First-principles data

Compound & Functional & Result \\
\hline
rock-salt LaSb & PBEsol + spin-orbit coupling & unscreened plasma energy ħω_pl 1.6 eV; root mean square electron velocity on the Fermi surface 0.47 ×10⁶ m/s; ħω_ln 13 meV; ħω̄_2 14 meV; electron-phonon coupling constant λ times mean square phonon energy 19 meV²; phonon energy at 50% of the integrated e-ph coupling strength λ 16 meV \\
L12 Pt$_3$Mn & PBEsol & ω$_p$ for majority-spin electrons 5.1 eV; majority-spin DOS at E$_F$ 0.46 per eV per atom; majority-spin electron–phonon coupling constant λ 0.27; majority-spin transport electron-phonon coupling constant 0.25; minority-spin plasma energy 3.5 eV; Fermi-level DOS of minority-spin electrons 0.31 per eV per atom \\